Calculations on a 2D sheet of HfSnMoS6 with r2SCAN yield an electron affinity (EA) of 5.6 eV.
With PBE, we obtain for a 2D sheet of Ge2SSe (both in-plane lattice constants changed by -2.4%) an electron affinity (EA) of 3.4 eV.
Calculations on a sheet of AuHO2 (-1.5% uniaxial strain along a shortest lattice vector) with PBE0@PBE (remark: doubtful) yield an electron affinity (EA) of 4.1 eV.
Calculations on a 2D sheet of HfSSe with HSE06@PBE yield an electron affinity (EA) of 4.6 eV.
Calculations on a 2D sheet of MoWTe4 with optB88-vdW yield an electron affinity (EA) of 3.3 eV.
Calculations on a 2D sheet of HfSnS2Se2 with HSEsol (remark: doubtful) yield an electron affinity (EA) of 6.2 eV.
Calculations on a 2D sheet of MoO2 (both in-plane lattice constants changed by +2%) with PBE yield an electron affinity (EA) of 6.0 eV.
With r2SCAN, we obtain for a 2D sheet of In3GaSe3S (remark: doubtful) an electron affinity (EA) of 4.4 eV.
Calculations on a 2D sheet of PtSSe (both in-plane lattice constants changed by +3%) with LDA yield an electron affinity (EA) of 4.8 eV.
With PBE, we obtain for a 2D sheet of CrBr3 an electron affinity (EA) of 4.5 eV.
With HSE06@PBE, we obtain for a 2D sheet of In2Ga2SSe3 (both in-plane lattice constants changed by -0.75%) (remark: doubtful) an electron affinity (EA) of 3.8 eV.
Calculations on a 2D sheet of Hf3ZrSe8 (both in-plane lattice constants changed by +0.75%) with r2SCAN yield an electron affinity (EA) of 5.0 eV.